When InGa2Al5N8 (C222) is calculated with r²SCAN, the computed largest gap near E$_F$ is 2.990 eV and the computed HOMO-LUMO gap is 2.990 eV.
When the O$_{N}$ defect (site 6 of 7) in Hf5 N7 V1 Zr1 (R3m, rhombohedral) (doped with 14.3% oxygen) is calculated with r2SCAN+D3(BJ)-ATM (remark: not the ground state; doubtful), the N(E) within ~0.4 eV of E$_F$ is 0.415 states/eV per atom.
We ran HSEsol on a (001) slab of FeB-type zirconium monogermanide (slab thickness = 5.4 Å) and found that its computed bandgap is 0.00 eV. As measured, bulk ZrGe (Pnma) has a band gap of 0 eV (metallic, no gap).
When a (110) slab of Al3 Co1 Ni1 Rh1 (P4mm, tetragonal) (slab thickness = 4.1 Å) is calculated with MACE-MPA-0 (machine-learned potential), the surface energy is 1.87 J m-2.